Calculated properties

Task: estimate the ωB97M-V//ωB97X-D3(BJ) result for the gas-phase reaction RuO4 + Si(NH2)(OSiH3)3 → RuO3(NHSi(OSiH3)3)(OH) (second reactant: a molecular model of an amino group on oxide; surface modeled: silicon oxynitride) (remark: not checked against measurements; a species has a lower, rearranged form).
Answer: reaction enthalpy ΔH_r (298 K) 101.5 kJ mol⁻¹, Gibbs free energy change for the reaction at 100 °C and 1 bar 172.9 kJ mol⁻¹, Gibbs free energy change for the reaction at 200 °C and 1 bar 192.2 kJ mol⁻¹, Gibbs free energy change for the reaction at 300 °C and 1 bar 211.2 kJ mol⁻¹ and Gibbs free energy change for the reaction at 400 °C and 1 bar 230.0 kJ mol⁻¹

Task: estimate the ωB97M-V//ωB97X-D3(BJ) result for Cl⁻ production by DEA to gas-phase SbOCl2 with SbOCl as the neutral fragment (remark: not checked against measurements).
Answer: 0 K thermochemical threshold energy -1.76 eV

Task: estimate the transition-state theory on optB88-vdW//r2SCAN+rVV10 result for MoCl5 adsorbed on a full inhibitor layer of aniline (bound by aniline → C6H6N* + ½ H2; 2.0 per nm²), less one molecule per cell, on W (110), bare (10 Pa gas pressure, 1.48 nm² cell) (remark: not checked against measurements; with estimated vibrations).
Answer: lg θ_eq for molecular adsorption at 400 °C, with no reactions considered 0.0

Task: estimate the r2SCAN+rVV10 result for anatase TiO2 with 2 Ge for Ti in 8 formula units (one quasi-random cell, stress-free) (remark: this method missed its lab check; these methods wrongly put other TiO2 phases below rutile).
Answer: total energy with respect to the rutile phase 36.9 meV per formula unit

Task: estimate the transition-state theory on HSE06-D3(BJ)//r2SCAN+rVV10 result for the reaction O-H* + HfCl4 → O-HfCl3* + HCl at a full inhibitor layer of butanethiol (bound by BuSH + OH* → C4H9S* + H2O; 3.3 per nm²), less one molecule per cell, on amorphous HfO2 surface with an OH density of 6.7 nm⁻² (10 Pa gas pressure, 1.19 nm² cell) (remark: not checked against measurements; an unconfirmed saddle; one patch of a glass that a learned potential made; the separated products may be too high; with estimated vibrations).
Answer: log10 of the net rate per site in s⁻¹ at 150 °C, for this reaction in the absence of competing ones 2.0, log10 of the net rate per site in s⁻¹ at 250 °C, for this reaction in the absence of competing ones 3.9 and log10 of the net rate per site in s⁻¹ at 350 °C, for this reaction in the absence of competing ones 4.1

Task: estimate the r2SCAN + a Boltzmann size-effect model result for V2AlC MAX phase (P63/mmc) ((11-20) top surface, current in that plane and perpendicular to [1-100], single crystal with fully diffuse surfaces) (remark: not checked against measurements; its bulk resistivity comes from a calculation that missed its lab check).
Answer: electrical resistivity as a 5 nm thin film at 295 K 97.1 micro-ohm cm, electrical resistivity as a 10 nm thin film at 295 K 79.0 micro-ohm cm and electrical resistivity as a 20 nm thin film at 295 K 69.4 micro-ohm cm

Task: estimate the transition-state theory on rev-vdW-DF2//r2SCAN+rVV10 result for the reaction Mo(NtBu)2(NMe2)2 → C12H29MoN4* + H* (by C-H scission; Mo(NtBu)2(NMe2)2 = bis(tert-butylimido)bis(dimethylamido)molybdenum) on Ru (0001), bare (10 Pa gas pressure, 1.57 nm² cell) (remark: this method missed its lab check on sticking probabilities; with estimated vibrations).
Answer: E_a(from adsorbed state, 250 °C) in the Arrhenius rate law 0.28 eV, log10 of the first-order rate constant for reaction of the adsorbed species, in s⁻¹, at 250 °C 11.3, log10 of the reverse rate constant in s⁻¹ at 250 °C 3.9 and log10 of the fraction of impinging molecules that react at 250 °C 0.0

Q: What does HSE06 on r2SCAN geometries give for a Ga atom (bonded to 4 O at 1.80 to 1.90 Å) in a-In–Ga–Zn–O with cation ratio In:Ga:Zn = 1:4:1 (defect-free, melt-quenched sample 1) (remark: such values missed their lab check; a learned potential made the glass)?
A: The ⁷¹Ga quadrupolar coupling constant C_Q is 23.4 MHz.

Task: estimate the r2SCAN + T-matrix and Boltzmann transport result for Co_Al in AlN (aluminum nitride) (charge state 0, 4 unpaired spins, defect concentration 1e20 cm⁻³, at 300 K in the relaxation time approximation) (remark: this method missed its lab check; leaves out scattering by the defect's spin or reorientation).
Answer: phonon frequency f_50 at 50% of the accumulated κ_ph 3.3 THz and phonon mean-free-path threshold below which 50% of heat conduction occurs 480 nm

Q: What does r2SCAN+rVV10 give for free-standing graphene with a single C vacancy, at 4% biaxial tension (periodically repeated sheet, 71 atoms in the repeat unit)?
A: The work function is 4.65 eV.

Q: What does LDA give for the polar Pca2₁ phase of HfO2 with 6.25 cat.% Si ((001) film, +1% biaxial strain, Hf30Si2O64 SQS cell, single domain, axis 1 = long axis, axis 3 ∥ P (fluorite reference)) (remark: not checked against measurements)?
A: The d33,eff of a clamped film along the film normal is -4.30 pm/V.

Task: estimate the HSE06+rVV10 on r2SCAN+rVV10 geometries result for Pd adatom on free-standing graphene with a hexavacancy (one six-membered ring missing) whose 6 rim atoms are replaced by N (remark: the same calculation in r2SCAN+rVV10 missed its lab check).
Answer: binding strength at the deepest site, measured from the isolated atom (positive if bound) 3.23 eV and energy relative to an adatom on the pristine sheet at its deepest site -2.04 eV

Task: estimate the r2SCAN with a full core hole result for an O atom (neighbours Zn at 1.95 Å (which has 4 O), Zn at 2.01 Å (4 O), Zn at 2.01 Å (3 O), In at 2.08 Å (5 O); 2.77 Å from the defect) at an O vacancy (charge 0; the missing O was bonded to 1 In and 3 Zn; nearest metals Zn at 1.6 Å, Zn at 1.8 Å, In at 1.9 Å, Zn at 3.1 Å and Zn at 3.2 Å) in amorphous In-Zn oxide (In:Zn = 1:3) (1 eV broadening, energy scale calibrated to ZnO's measured peak) (remark: such values missed their lab check; a learned potential made the glass; it may ionize in a larger cell).
Answer: O K-edge absorption threshold (taken at a cross-section of 0.25 Mb) 531.65 eV, O K-edge XAS centroid (528–548 eV) 538.90 eV, location of the 1st of 4 maxima in the O K-edge absorption cross-section 533.7 eV, hν at the 2nd of 4 O K-edge absorption maxima 538.7 eV, O K-edge XANES peak position (peak 3 of 4) 543.5 eV and oxygen K-edge absorption peak energy (4th of 4 peaks) 547.2 eV

Q: What does transition-state theory on r2SCAN+rVV10 give for the reaction O-H* + HfCpCl3 → O-Hf(C5H5)Cl2* + HCl (HfCpCl3 = trichloro(cyclopentadienyl)hafnium) on SiOCH, modeled as methylated amorphous SiO2 with 2.8 Si-CH3 and 1.4 OH per nm² (10 Pa gas pressure, 1.45 nm² cell) (remark: not checked against measurements; one patch of a glass that a learned potential made; the slab may have a lower form)?
A: The E_A (Arrhenius) for volatile product desorption at 250 °C is 0.25 eV, the lg(A/s⁻¹), desorption of the gaseous product, T = 250 °C is 14.8 and the log10 of the desorption rate constant of the gaseous product in s⁻¹ at 250 °C is 12.4.

Q: What does LC-ωPBE-D3(BJ)/SMD//B3LYP-D4 give for H3PO4 attack on a Si(OH)3-NHCH3 cluster representing SiCN with Si–N bond rupture in aqueous medium (explicit solvation by 3 further H2O, 1 mol dm⁻³ etchant, by an associative mechanism) (remark: this method missed its lab check; ωB97M-V's Si-N barriers are far below those from measured etch rates)?
A: The ΔG‡ at 25 °C (maximum rise in G from the reactants or any prior minimum) is 34.0 kJ mol⁻¹ and the base-10 logarithm of the per-bond Eyring rate in s⁻¹ at 25 °C and an etchant concentration of 1 mol L⁻¹ is 6.8.

Task: estimate the RPBE + dilute-defect thermodynamics result for Si_i in LuSi (lutetium monosilicide) (Cmcm, no. 63) (in an interstitial hole (non-split), lowest formation energy among the sites found) (remark: not checked against measurements).
Answer: Arrhenius formation energy at 300 °C at exact stoichiometry 3.17 eV, Arrhenius formation energy at 300 °C in Lu-rich material (0.2 at.% excess Lu) 5.02 eV and Arrhenius formation energy at 300 °C in Si-rich material (0.2 at.% excess Si) 1.94 eV

Task: estimate the GGA-PBEsol result for the polar Pca2₁ phase of Hf0.5Zr0.5O2 with 6.25 cat.% Ti ((111) film with ε_xx = ε_yy = 0% in the film plane, one Hf15Zr15Ti2O64 SQS supercell, homogeneous reversal, former spacer layers carrying the polarization afterwards and former polar layers acting as spacers) (remark: not checked against measurements).
Answer: energy of the polarization-reversed state with respect to the starting state, for a fixed dopant arrangement -0.1 meV per formula unit and switched charge density along c divided by two (P_s) 54.3 μC/cm²

Q: What does r2SCAN+rVV10 give for the reaction MoO2(acac)2 → MoO2(acac)* + acac* (MoO2(acac)2 = bis(acetylacetonato)dioxomolybdenum) on amorphous TiO2 surface with an OH density of 4.1 nm⁻² (simulation cell cross-section 1.46 nm²) (remark: this method missed its lab check on barriers; a higher saddle may lie on the way; an unconfirmed saddle; one patch of a glass that a learned potential made)?
A: The energy of the transition state with respect to the separated reactants is -1.06 eV.

Q: What does r2SCAN with semicore states give for a Ga atom (bonded to 4 O at 1.83 to 1.88 Å) in amorphous InGaZnO4 (cooled at 270 K/ps) (defect-free, quenched sample 4) (remark: such values missed their lab check; a learned potential made the glass)?
A: The ⁷¹Ga quadrupolar coupling constant C_Q is -19.3 MHz.

Q: What does r2SCAN+rVV10 give for the reaction Si-O + H2 → Si-H + H-O of one molecule with one Si-O bond in P-doped silica glass (PSG, atomic P/Si = 1/8, Si32P4O74 supercell) (pre-reaction complex at a representative 1.62 Å Si–O bond, attacked Si coordinated by 4 O, leaving O by 2 Si at 148° to that bond) (remark: the glass is a bond-switching model)?
A: The leaving-group distance d(Si–O_lg) at the attacked Si is 1.62 Å, the distance of the molecule's attacking hydrogen atom from the attacked silicon atom is 2.88 Å, the distance between the attacking H of the molecule and the transferred H is 0.74 Å and the distance between the leaving O and the transferred H is 2.73 Å.

Task: estimate the ωB97M-V/C-PCM//B3LYP-D4 result for the aqueous cleavage of the Zn-O bond of Zn(OH)(H2O)2-OZn(OH)(H2O)2 (a cluster model of an oxide of In, Ga, Zn or Sn, such as IGZO or ITO) by H3PO4 (3 further explicit waters, etchant at 1 mol/L, a path on which the metal first binds the new group) (remark: this method missed its lab check; includes the metal's uptake of water; the metal may hold too few waters; forms with a further bridge, which can be much lower, were left out).
Answer: complexation free energy at 25 °C (reactant complex minus separated reactants) -32.2 kJ mol⁻¹, ΔG of the intermediate vs. separated reactants (bond intact, new ligand other than H2O on the metal, 25 °C) -91.2 kJ mol⁻¹, Gibbs free energy of TS2 (Zn–O bond cleavage) relative to the separated reactants at 25 °C -52.4 kJ mol⁻¹ and Gibbs energy ΔG of the post-reactive complex relative to the reactants at infinite separation (25 °C) -67.8 kJ mol⁻¹

Q: What does transition-state theory with Eckart tunneling on ωB97M-V//ωB97X-D3(BJ) give for the gas-phase reaction NH3 + Si(OH)(OSiH3)3 → H2O + Si(NH2)(OSiH3)3 (second reactant: a molecular model of a lone silanol; surface modeled: silica) (remark: not checked against measurements)?
A: The log10 per-collision reaction probability (HPL, 100 °C) is -24.6, the log10 per-collision reaction probability (HPL, 200 °C) is -20.6, the log10 per-collision reaction probability (HPL, 300 °C) is -18.0 and the log10 per-collision reaction probability (HPL, 400 °C) is -16.2.

Task: estimate the LDA result for Mg-doped layered hexagonal ZnO (16.7% of cation sites, layers held flat) (lattice-matched in plane to wurtzite (0001), biaxially strained by 0%, one SQS supercell (Zn40Mg8O48)) (remark: not checked against measurements).
Answer: cell length a 3.195 Å and unit-cell parameter c 4.751 Å

Q: What does r2SCAN on HSE06 geometries give for the Pt_Si–Al_Si center in Si (silicon) (charge 0, spin 1/2, about C1 symmetry, nucleus: Si with 3 Si at 2.34 to 2.36 Å and 1 Pt at 2.35 Å, with the most spin) (remark: the isotropic part lacks core polarization)?
A: The isotropic part of the ²⁹Si hyperfine tensor is -68.1 MHz and the axial component b of the ²⁹Si hyperfine tensor (A∥ = a + 2b) is -23.7 MHz.

Q: What does r2SCAN+rVV10 give for a tetragonal PbTiO3(001) film (space group P4mm) between two short-circuited RuO2-terminated SrRuO3(001) electrodes (17 cation planes thick, ending in PbO, cubic perovskite SrRuO3 strained to fit the film, abrupt single-domain model, with Sr in place of all the outermost cations at its top interface, polarized toward the top interface, planes counted from the interface that the polarization points away from) (remark: not checked against measurements)?
A: The out-of-plane polar off-centering of cations relative to anions in cation plane 1 is 0.23 Å, the out-of-plane polar off-centering of cations relative to anions in cation plane 2 is 0.17 Å, the out-of-plane polar off-centering of cations relative to anions in cation plane 3 is 0.24 Å, the out-of-plane polar off-centering of cations relative to anions in cation plane 4 is 0.19 Å, the out-of-plane polar off-centering of cations relative to anions in cation plane 5 is 0.23 Å and the out-of-plane polar off-centering of cations relative to anions in cation plane 6 is 0.19 Å.

Task: estimate the HSE06 on r2SCAN geometries result for an In atom (bonded to 5 O at 2.07 to 2.30 Å) in amorphous In2O3 (defect-free, melt-quenched sample 3) (remark: such values missed their lab check, which had only other elements; a learned potential made the glass; the sign means little, as η is near 1).
Answer: ¹¹⁵In C_Q -243 MHz

Q: What does rev-vdW-DF2//r2SCAN+rVV10 give for the reaction O-H* + Ru(cymene)(chd) → O-Ru(cymene)(chd·H)* (Ru(cymene)(chd) = (1,3-cyclohexadiene)(p-cymene)ruthenium) on β-phase Si3N4(0001) covered by 6.0 OH and 6.0 NH per nm² (simulation cell cross-section 1.50 nm²) (remark: not checked against measurements; the slab has a lower form)?
A: The E(adsorbed products) − E(separated reactants) is -0.23 eV.

Q: What does TASK give for an O vacancy near the interface of amorphous SiO2 on amorphous InGaZnO4 (model 2) (1.8 Å into the amorphous SiO2 from interface 2, at a site bonded to 1 In + 1 Si) (remark: one site in one model; not converged with the cell's size; the same calculation in HSE06 missed its lab check)?
A: The effective correlation energy U_eff at charge state +1 is -1.18 eV.

Q: What does ωB97M-V//ωB97X-D3(BJ) give for the RuO2(OH)⁻ + OH dissociation channel of gas-phase RuO2(OH)2⁻ (remark: not checked against measurements)?
A: The dissociation energy D_0 is 2.49 eV.

Task: estimate the HSE06 + Boltzmann transport with a constant mean free path result for YPd (Cmcm, no. 63) (structure optimized with r2SCAN, axes chosen so that b > c > a) (remark: the same calculation in r2SCAN missed its lab check; the mean Hall coefficient's sign depends on the scattering that is assumed; so anisotropic that a polycrystal's value can lie far from the mean).
Answer: ordinary low-field Hall coefficient R_H for B ∥ a at 295 K (negative for electrons) -0.217 ×10⁻¹⁰ m³/C, ordinary low-field Hall coefficient R_H for B ∥ b at 295 K (negative for electrons) 0.391 ×10⁻¹⁰ m³/C, low-field ordinary Hall coefficient R_H at 295 K for B ∥ c 0.423 ×10⁻¹⁰ m³/C and ordinary ⟨R_H⟩ (295 K, B → 0, orientation average) 0.199 ×10⁻¹⁰ m³/C

Task: estimate the B2GP-PLYP-D3(BJ)//ωB97X-D3(BJ) result for gaseous Zn(SMe) (name: (methanethiolato)zinc) (remark: not checked against measurements).
Answer: IE_v 7.80 eV, adiabatic ionization potential 7.75 eV, VEA 1.40 eV, adiabatic electron affinity E_ea 1.63 eV and VDE (anion) 1.88 eV

Task: estimate the optB88-vdW//rev-vdW-DF2 result for the surface reaction CH2C(O)CHCHCHCH_ads → CH2C(O)CHCCHCH_ads + H_ads on single-crystal Rh(111) (remark: not checked against measurements).
Answer: Δ_rE for separately adsorbed species 0.03 eV